Calculated properties

PBE predicts that Te2Nb2O9 in Fdd2 has a mean electron mass of 1.14 electron masses.

WC predicts that TiSiO4 in F-43m (at 2 GPa) has a mean electron mass of 3.49 electron masses.

PBE gives Sr$_2$PbTi$_3$O$_9$ (strontium lead titanium oxide) in P4/mmm, no. 123 (biaxially strained by -0.5% in the (001) plane) (remark: doubtful) a mean electron mass of 0.62 electron masses.

PBEsol predicts that sodium bismuth sulfide (NaBiS$_2$) in I4$_1$/amd, no. 141 (biaxially strained by +1% in the (001) plane) has a mean electron mass of 0.15 electron masses.

LDA gives MgZn4O5 in R3m a mean electron mass of 0.16 electron masses.

r2SCAN gives In4AlSb5 in R3m a mean electron mass of 0.03 electron masses.

PBE gives Mg$_2$TiGeO$_6$ in R3, no. 146 a mean electron mass of 1.36 electron masses.

r2SCAN gives CdGa2O4 in I-4 a mean electron mass of 0.28 electron masses.